Simulation summary

* SiCl3 adsorption complex on clean Cu(111), adsorbed as the whole molecule, 1.14 per square nanometre: r²SCAN+rVV10 (remark: this method missed its lab check) E_slab+ads − E_slab − E_ads,free -2.51 eV
* (Ca, Zr)-codoped w-AlN with Ca on 16.7% and Zr on 16.7% of cation sites, (0001) film, εxx = εyy = +2%, single SQS cell (Al32Ca8Zr8N48), single ferroelectric domain: DFT-PBEsol (remark: not checked against measurements) elastic stiffness C11 240 GPa, elastic stiffness C12 118 GPa, elastic stiffness C13 108 GPa, elastic stiffness C33 165 GPa, elastic stiffness C44 87 GPa
* atomic H adsorbed on GaN(10-10), with one F on each top Ga and one H on each top N, coverage of 1.01 × 10¹⁴ cm⁻²: r²SCAN+rVV10 (remark: a self-trapped state could be lower; the gap nearly closes, so it's sensitive to the cell and method) nonlocal vdW term of the adsorption energy -0.05 eV, ΔZPE_ads 0.23 eV, top harmonic vibrational wavenumber of the adsorbate 1337 1/cm
* acetic acid adsorbed on amorphous HfO2 with 6.7 OH per nm², adsorbed as the whole molecule, 0.84 per square nanometre: r²SCAN+rVV10 (remark: not checked against measurements; one small patch, and a learned potential made the glass) E_slab+ads − E_slab − E_ads,free -1.33 eV
* Na interstitial in a-SiBCN with 8% H, q = +1, EF = Eg/2 above the VBM, average of the lowest-energy sites of all cells: HSE06 on r²SCAN geometries (remark: not checked against measurements; the glass is a bond-switching model; the guest binds to a flaw of the glass in some cells; the glass settled further in some cells) solution energy relative to a free sodium atom -2.44 eV
* melt-quenched amorphous InGaZnO4 (quench rate 270 K/ps), Zn atom (bonded to 4 O; 2.63 Å from the defect) at an O vacancy holding one H (charge +1; as H on metal; the missing O was bonded to 1 In, 1 Ga and 2 Zn; nearest metals Ga at 1.9 Å, Zn at 2.0 Å, In at 2.1 Å, Zn at 2.6 Å and Ga at 3.5 Å): DFT-r2SCAN (remark: not checked against measurements; a learned potential made the glass; without the cell's charged background, about 0.2 eV higher per unit of positive charge; with the core hole its sign may differ) initial-state Zn 1s core-level binding energy shift relative to the Zn average in the defect-free film 0.14 eV, initial-state Zn 1s core-level shift (CLS) from the same atom's binding energy in the pristine structure 0.26 eV
* organosilicate glass (SiCOH) with CH2 as a quarter of its bridges (modelled as Si32C16O48H32), reaction Si-C + HF → Si-F + H-C of one molecule with one Si-C bond, at one 1.85 Å bond picked for a low transition state, with the attacked Si bonded to 2 O and 2 C, and the leaving C to 2 H and 2 Si at angles of 107°, 108° and 120° to the bond: transition-state theory on r²SCAN+rVV10 (remark: not checked against measurements; the glass is a bond-switching model; no tunnelling or back reaction) log₁₀(k0/s⁻¹) at 900 °C, with the zero-point term absorbed into the prefactor k0 12.4
* rutile cell of 8 TiO2 formula units with 2 Ti replaced with Y and 1 O atom removed, MoO2-clamped (101) epitaxial film, most stable arrangement identified, space group P1, ideal rutile axis convention, fixed-strain monodomain values at 0 K: DFT-PBEsol (remark: the same calculation in r2SCAN+rVV10 missed its lab check; undoped rutile TiO2 comes out much too soft) relative permittivity normal to the film between −1 and +1 MV/cm 41.0, polarisation response to a 1 MV/cm field normal to the film, in the less polarisable sense 3.53 μC cm⁻², dielectric energy storage density under 1 MV/cm perpendicular to the film for the stiffer field sign 1.76 J/cm³